Calculated properties

r2SCAN predicts that the calcium silver indium selenide Ca2AgInSe4 (I-42m) has a directional harmonic mean hole mass ⟨1/mh*⟩⁻¹ of 3.645 m_0, a Voigt–Reuss–Hill shear modulus of 6.21 GPa, a Young's modulus (Voigt–Reuss–Hill average) of 17.71 GPa, a C11 of 44.94 GPa, a C12 of 38.90 GPa and a C13 of 37.15 GPa.
r2SCAN predicts that Nb substituting for Pt in PtTe2 (P-3m1) (5.56% Nb) has a cell length a of 4.043 Å, a unit cell dimension c of 5.575 Å, an avg. dopant–NN distance (6 neighbors) of 2.799 Å and a relative change in volume per atom of 0.953 %.
PBEsol gives Ti replacing Zr (Ti_Zr) in Zr-Al compound Zr2Al3 (Fdd2) (1 in 12) a substitution energy of 0.53 eV.
HSE06 predicts that Cu replacing Ru (Cu_Ru) in CsCl-type ruthenium monosilicide (1 in 16) has a density of states within about 0.4 eV of the Fermi energy of 0.163 states/eV per atom.